Computed values

Ge impurity at the bcc Mo Σ7 (321)[-111] symmetric tilt GB, on the Mo site under the strongest compression, 1 solute/0.93 nm²
functional: DFT-r2SCAN
remark: this method missed its lab check
segregation energy relative to a substitutional site in bulk Mo (negative = favorable segregation): -0.94 eV